{"formula": "strontium copper tantalum oxide (Sr3CuTa2O9)", "sg": "C2/m, monoclinic", "xc": "r2SCAN+U", "average Bader volume per Sr atom [Å³]": 16.4, "average Bader volume per Cu atom [Å³]": 8.6, "average Bader volume per Ta atom [Å³]": 8.8, "average Bader volume per O atom [Å³]": 13.2}
{"formula": "Ta-Mn-Ru compound TaMnRu2", "sg": "P4/mmm, tetragonal", "xc": "DFT-r2SCAN", "ρλ figure of merit along the worst transport axis [×10⁻¹⁶ Ω m²]": 21.1}
{"formula": "Sr(BF4)F", "sg": "C2/c", "xc": "DFT-r2SCAN", "shortest B–F bond length [angstrom]": 1.40, "shortest Sr–F bond length [angstrom]": 2.30}
{"formula": "K3EuSb2O6", "sg": "P-3m1, trigonal", "xc": "DFT-r2SCAN", "conduction-band effective mass [m0]": 7.00}
{"formula": "Ba-Sr compound Ba8Sr", "sg": "Cmcm, orthorhombic", "xc": "DFT-r2SCAN", "second-order elastic constant C44 [GPa]": 6.0, "second-order elastic constant C55 [GPa]": 6.0, "second-order elastic constant C66 [GPa]": 5.1}
{"formula": "ytterbium cobalt phosphide (YbCo3P2)", "sg": "Pmmn, orthorhombic", "xc": "DFT-r2SCAN", "Yb 5d PDOS per atom integrated over occupied states": 2.3, "Yb 4f PDOS per atom integrated over occupied states": 13.6, "EF-referenced center of mass of the occupied Yb 4f partial DOS [eV]": -0.46, "Co 3d PDOS per atom integrated over occupied states": 7.9, "EF-referenced center of mass of the occupied Co 3d partial DOS [eV]": -2.14, "P 3p PDOS per atom integrated over occupied states": 3.7}
{"formula": "CuPSe4", "sg": "C2/c", "xc": "r2SCAN+rVV10", "shortest P–Se bond length [angstrom]": 2.20, "shortest Cu–Se bond length [angstrom]": 2.33}
{"formula": "VZnGa", "sg": "P4/nmm", "xc": "DFT-r2SCAN", "magnitude of CQ(Zn) [MHz]": 17.5, "Zn NQR frequency ν_NQR (highest line) [MHz]": 5.24, "principal EFG component Vzz at the Ga site [×10²¹ V/m²]": -4.29, "ηQ(Ga)": 0.00, "magnitude of CQ(Ga) [MHz]": 17.8, "Ga NQR frequency ν_NQR (highest line) [MHz]": 8.88}